- sphalerite-type CdTe, fluorine on the tellurium site, charge +1, atom: Cd with 3 Te at 2.76 Å, 4.1 Å from the defect: HSE06 ΔSCF on r²SCAN geometries (remark: such values missed their lab check, which had only other elements) Cd 3d core-level shift (CLS) referenced to the ideal bulk crystal 0.74 eV
- cubic InP (F-43m), pair made of cadmium on the indium site and nitrogen on the phosphorus site, charge -1, atom: Cd with 1 N at 2.30 Å and 3 P at 2.59 Å, part of the defect: HSE06 ΔSCF on r²SCAN geometries (remark: such values missed their lab check, which had only other elements; one k-point can split like atoms by about 0.3 eV) Cd 3d BE shift referenced to the cadmium-on-indium defect with charge -1 0.09 eV
- wurtzite GaN, pair made of aluminum on the gallium site and cadmium on the gallium site, charge -1, atom: Cd with 4 N at 2.18 to 2.19 Å, part of the defect: PBEsol ΔSCF on r²SCAN geometries (remark: such values missed their lab check, which had only other elements) Cd 3d BE shift referenced to the cadmium-on-gallium defect with charge -1 0.03 eV